Simulation summary

Task: estimate the rSCAN result for Pb₅SnS₄Se₂ (C2/m, #12) (remark: doubtful: it includes the strain energy of another functional's geometry).
Answer: formation energy -0.62 eV per atom

Q: What does DFT-PBE give for RbAlHf₂S₅O (Amm2, #38)?
A: The formation energy is -1.51 eV per atom.